First-principles data

RPBE gives diffusion of the pair of substitutional Ti and a vacancy on Rh sites along the Σ5 (310)[001] symmetric tilt grain boundary in CsCl-type RhAl (remark: not checked against measurements; a path might leave an antisite behind; may depend on the cell's width) a migration barrier along [1-30] of 4.19 eV.
RPBE predicts that diffusion of the pair of substitutional B and a vacancy on Si sites along the (211) twin boundary in C11b WSi2 (remark: not checked against measurements) has a migration barrier along [1-20] of 1.66 eV, a migration barrier along [21-5] of 1.66 eV and a minimum migration barrier over directions, relative to the bulk value of 1.02 eV.
RPBE on r2SCAN geometries predicts that Ru migration by the interstitial mechanism in ZrSi2 (space group Cmcm) (axes c < a < b) (remark: not checked against measurements) has a migration energy along [100] of 3.43 eV, an in-plane (010) migration barrier, upper bound of 3.45 eV, an upper bound on the migration barrier for three-dimensional diffusion of 5.60 eV and a transition-state solution energy of Ru, highest saddle, vs. elemental bulk Ru of 2.65 eV.
HSE06 gives Fe migration by the interstitial mechanism in wurtzite GaN (space group P63mc) (path: the lowest for long-range travel within one plane, charge +1) (remark: a loosely converged saddle; not checked against measurements) a migration energy barrier of 0.84 eV.